Computed values

crystal & space group & case & method & remark & result \\
\hline
LaFeGe$_3$ & I4mm, No. 107 & under biaxial strain of -2.25% in the (001) plane, other dimensions fixed & r2SCAN+SOC & - & density of states within about 0.2 eV of the Fermi energy 0.453 states/eV per atom; strain energy per atom 15.38 meV atom⁻¹; average in-plane stress (σ$_{xx}$ + σ$_{yy}$)/2 (tensile > 0) -6.207 GPa \\
FeRhCoSi & F$\bar{4}$3m, No. 216 & -2% [001] uniaxial strain & rev-vdW-DF2 & - & density of states within about 0.2 eV of the Fermi energy 1.384 states/eV per atom; mean Fermi speed 1.987 10⁵ m/s; spin polarization near E$_F$ -68.47 %; maximum atom-resolved spin moment 2.782 μB; strain energy per atom -0.992 meV atom⁻¹; uniaxial normal stress (compression negative) 0.424 GPa \\
BaMgAu$_2$Ga$_2$ & P$\bar{3}$m1, No. 164 & - & r²SCAN & - & enthalpy of formation -0.64 eV/atom \\
CoSi & Pnma, No. 62 & +1% [010] uniaxial strain & optB86b-vdW & - & density of states within about 0.2 eV of the Fermi energy 0.596 states/eV per atom \\
Zn$_7$Se$_4$S$_2$Te & Cm, No. 8 & applied [001]–[010] shear of +1.8% & HSE12s & - & calculated band gap 1.98 eV \\
NiFe & Cmmm, No. 65 & - & MEAM (force field) & - & lowest zone-center optical phonon frequency (negative if imaginary) 168.7 cm-1 \\
tetragonal SiS2 & I-42d & +0.75% uniaxial strain along [110] & HSE12s & - & calculated lowest direct bandgap 4.433 eV \\
Y$_4$Si$_3$Ge & Cm, No. 8 & - & rev-vdW-DF2 & - & density of states within about 0.4 eV of the Fermi energy 0.542 states/eV per atom \\
Eu2Fe4AsP3 & Amm2 & on the lattice of Eu2Pd4AsP3 & HSE & doubtful: the cells may be in different spin or electronic states, so their differences needn't come from the stated change & density of states within about 0.2 eV of the Fermi energy 0.128 states/eV per atom; spin polarization near E$_F$ -4.60 % \\
YNiGe & P4/nmm, No. 129 & - & GGA-PBEsol & - & density of states within about 0.2 eV of the Fermi energy 0.932 states/eV per atom; arithmetic mean of the Voigt and Reuss shear moduli 50.32 GPa; aggregate Young's modulus Y (VRH) 129.3 GPa; single-crystal elastic constant C11 171.2 GPa; single-crystal elastic constant C12 58.21 GPa; single-crystal elastic constant C13 71.14 GPa \\
ZrNiCuAl & F-43m & - & HSE & - & density of states within about 0.2 eV of the Fermi energy 0.279 states/eV per atom; mean Fermi speed 5.142 10⁵ m/s; arithmetic mean of the Voigt and Reuss shear moduli 54.71 GPa; aggregate Young's modulus Y (VRH) 146.1 GPa; single-crystal elastic constant C11 205.3 GPa; single-crystal elastic constant C12 118.9 GPa \\
CmNi$_2$ & Fd$\bar{3}$m, No. 227 & - & GGA-PBEsol & - & density of states within about 0.2 eV of the Fermi energy 0.482 states/eV per atom; maximum atom-resolved spin moment 6.437 μB \\
D022 TaPd3 & I4/mmm & +3% biaxial strain in the (001) plane, other dimensions held & HSE & without LO-TO splitting & ω$_{max}$(Γ) 187 cm-1 \\
Ba2HFI2 & P-4m2 & +1.6% uniaxial strain along [110], other dimensions held & GGA-PBEsol & - & low-frequency dielectric constant 10.1 \\
VNi$_3$Se$_4$ & P$\bar{4}$3m, No. 215 & - & HSE & - & atomic volume 19.9 Å3/atom \\
ZnYPd2 & P4/mmm & - & HSE & without LO-TO splitting & ω$_{max}$(Γ) 215 cm-1 \\